vacuum-separated HfO$_{2}$ (001) slab containing 6 cation planes and constructed from the non-centrosymmetric orthorhombic structure (space group Pca2_1), polar axis c, 1×2 cell, with 2 × (OH⁻ added on the positive face and H⁺ added on the negative face), doped with 1 Ta for Hf and 1 N for O per 52 Å² cell, dopants in the outermost cation layer at the polarization's positive face; r2SCAN on r2SCAN+rVV10 geometries (remark: not checked against measurements; includes a lasting rearrangement of the host; sensitive to the arrangement of H); ΔE$_{vac}$(doped) − ΔE$_{vac}$(undoped) with ΔE$_{vac}$ taken as positive minus negative polar face -0.56 eV
a free-standing (001) film of 6 cation layers cut from polar orthorhombic (Pca21) Hf0.5Zr0.5O2, polar axis c, Hf and Zr in alternate planes, 1×2 cell, with 2 × (OH⁻ added on the positive face and H⁺ added on the negative face), doped with 2 N for O and 1 O vacancy per 53 Å² cell, dopants in the outermost cation layer at the polarization's negative face; PBEsol on r2SCAN+rVV10 geometries (remark: not checked against measurements; includes a lasting rearrangement of the host; sensitive to the arrangement of H); ΔE$_{vac}$(doped) − ΔE$_{vac}$(undoped) with ΔE$_{vac}$ taken as positive minus negative polar face -1.01 eV
vacuum-separated ZrO$_{2}$ (001) slab containing 6 cation planes and constructed from the non-centrosymmetric orthorhombic structure (space group Pca2_1), polar c axis, 1×2 cell, 2 OH⁻ on the P+ face, 2 H⁺ on the P− face and 1 Si_Zr per 53 Å², Si in the P− surface cation layer; LDA on r2SCAN+rVV10 geometries (remark: not checked against measurements; sensitive to the arrangement of H); ΔE$_{vac}$(doped) − ΔE$_{vac}$(undoped) with ΔE$_{vac}$ taken as positive minus negative polar face -0.96 eV
vacuum-separated HfO$_{2}$ (001) slab containing 6 cation planes and constructed from the non-centrosymmetric orthorhombic structure (space group Pca2_1), c polar, 52 Å² 1×2 cell, 2 × (OH⁻ on the P+ surface, H⁺ on the P− surface), 1 Mg replacing Hf in the outermost cation layer at P+, 1 oxygen vacancy per cell; LDA on r2SCAN+rVV10 geometries (remark: not checked against measurements; sensitive to the arrangement of H); ΔE$_{vac}$(doped) − ΔE$_{vac}$(undoped) with ΔE$_{vac}$ taken as positive minus negative polar face -0.28 eV